Simulation summary

non-crystalline SiO2 with 4.1 surface OH groups per square nanometer, tricarbonyl(trimethylenemethane)ruthenium adsorbed on a full inhibitor layer of (dimethylamino)dimethyl(octyl)silane (bound by SiMe2(nOct)(NMe2) + H* → SiC10H23* + C2H7N; 2.8 per nm²), less one molecule per cell,, 1.45 nm² periodic slab model by r2SCAN+rVV10 (remark: not checked against measurements; one patch of a glass that a learned potential made; the reference layer relaxed to a lower form; the slab has a lower form) => molecular adsorption energy (negative if bound) -0.71 eV
surface-chlorinated (-111)-oriented monoclinic HfO2 carrying 2.3 terminally bound and 6.9 bridge-bonded Cl per nm², tricarbonyl(trimethylenemethane)ruthenium adsorbed, 1.31 nm² periodic slab model by rev-vdW-DF2//r2SCAN+rVV10 (remark: not checked against measurements; includes the strain of a crowded layer) => molecular adsorption energy (negative if bound) -0.43 eV
clean (110) surface of tungsten, reaction WF6 → WF5* + F*, 1.13 nm² periodic slab model by optB88-vdW//r2SCAN+rVV10 (remark: r2SCAN+rVV10 missed its lab check on barriers) => transition-state energy (relative to the separated reactants) -1.65 eV
bare (100) face of TiN, reaction [C2H5S]* + MoCl5 → Cl* + [C2H5S]MoCl4* at a full inhibitor layer of ethanethiol (bound by EtSH → C2H5S* + ½ H2; 5.0 per nm²), 1.78 nm² periodic slab model by optB88-vdW//r2SCAN+rVV10 (remark: not checked against measurements; in the adsorbed product the ligand only bridges to the surface; other bonds change too) => reaction energy (from the separated reactants to the adsorbed products) -2.30 eV
clean (0001) surface of ruthenium, reaction [C7H5O2]* + Ru(tmm)(CO)3 → [C7H5O2]Ru(tmm)(CO)2* + CO (Ru(tmm)(CO)3 = tricarbonyl(trimethylenemethane)ruthenium) at a full inhibitor layer of benzoic acid (bound by PhCOOH → C7H5O2* + ½ H2; 1.9 per nm²), 1.57 nm² surface unit cell, gas-phase pressure of 10 Pa by transition-state theory on optB88-vdW//r2SCAN+rVV10 (remark: not checked against measurements; an unconfirmed saddle; with estimated vibrations) => log10 of the net rate per site in s⁻¹, ignoring competing reactions (150 °C) -13.3, log10 of the net rate per site in s⁻¹, ignoring competing reactions (250 °C) -11.0, log10 of the net rate per site in s⁻¹, ignoring competing reactions (350 °C) -9.4
clean (111) surface of copper, reaction [C4H9S]* + AlEt3 → Et* + [C4H9S]AlEt2 (AlEt3 = triethylaluminium) at a full inhibitor layer of butanethiol (bound by BuSH → C4H9S* + ½ H2; 6.1 per nm²), 1.48 nm² surface unit cell, gas-phase pressure of 10 Pa by transition-state theory on rev-vdW-DF2//r2SCAN+rVV10 (remark: not checked against measurements; a higher saddle may lie on the way; a surface atom is drawn up, over an unknown barrier; an inhibitor lifts off the surface, over an unknown barrier; an unconfirmed saddle; with estimated vibrations) => Arrhenius activation energy of the reaction from the adsorbed state (250 °C) 1.83 eV, log10 of the rate constant of the reaction from the adsorbed state in s⁻¹ (250 °C) -5.1, log10 of the reverse rate constant in s⁻¹ (250 °C) 9.5, log10 of the reaction probability per collision (250 °C) -19.3